Crystal  System  Method  Remark  log10 of the net rate per site in s⁻¹ at 150 °C, ignoring competing reactions  log10 of the net rate per site in s⁻¹ at 250 °C, ignoring competing reactions  log10 of the net rate per site in s⁻¹ at 350 °C, ignoring competing reactions
bare W(110)  reaction Ru(tmm)(CO)3 → C7H5O3Ru* + H* (by C-H scission; Ru(tmm)(CO)3 = tricarbonyl(trimethylenemethane)ruthenium) at a full inhibitor layer of butanal (bound by butanal → C4H7O* + ½ H2; 4.0 per nm²), less one molecule per cell,, 1.48 nm² cell, gas at 10 Pa  transition-state theory on optB88-vdW//r2SCAN+rVV10  not checked against measurements; from a constrained structure, not a true saddle; no path to this product was searched; the inhibitors move aside, over an unknown barrier; the top may be a constrained point on the way into the layer; with estimated vibrations  -5.4  -5.0  -4.7
amorphous HfO2 with 6.7 OH per nm²  reaction [C8H11O2Si]* + HfCp(NMe2)3 → NMe2* + [C8H11O2Si]Hf(C5H5)(NMe2)2* (HfCp(NMe2)3 = (cyclopentadienyl)tris(dimethylamido)hafnium) at a full inhibitor layer of trimethoxy(phenyl)silane (bound by SiPh(OMe)3 + H* → SiC8H11O2* + CH4O; 2.5 per nm²), 1.19 nm² cell, gas at 10 Pa  transition-state theory on rev-vdW-DF2//r2SCAN+rVV10  not checked against measurements; from a constrained structure, not a true saddle; one patch of a glass that a learned potential made; the final products' energy is unknown; with estimated vibrations  -50.1  -41.9  -36.3
OH-terminated amorphous SiO₂ (4.1 OH nm⁻²)  reaction O-H* + RuCpEt(CO)2 → O-Ru(C5H5)(CO)2* + C2H6 (RuCpEt(CO)2 = dicarbonyl(cyclopentadienyl)(ethyl)ruthenium) at a full inhibitor layer of bis(dimethylamino)dimethylsilane (bound by SiMe2(NMe2)2 + H* → SiC4H12N* + C2H7N; 2.1 per nm²), less one molecule per cell,, in-plane cell area 1.45 nm², pressure of the gas 10 Pa  transition-state theory on optB88-vdW//r2SCAN+rVV10  not checked against measurements; one patch of a glass that a learned potential made; the reference layer relaxed to a lower form; the slab has a lower form; with estimated vibrations  -10.9  -9.1  -7.8
clean Cu(111)  reaction [C6H6N]* + HfCp(OMe)3 → OMe* + [C6H6N]Hf(C5H5)(OMe)2 (HfCp(OMe)3 = (cyclopentadienyl)trimethoxohafnium) at a full inhibitor layer of aniline (bound by aniline → C6H6N* + ½ H2; 5.4 per nm²), in-plane cell area 1.48 nm², pressure of the gas 10 Pa  transition-state theory on optB88-vdW//r2SCAN+rVV10  not checked against measurements; a surface atom is drawn up, over an unknown barrier; no saddle was found; the products lie above the transition state; with estimated vibrations  -16.4  -12.6  -10.1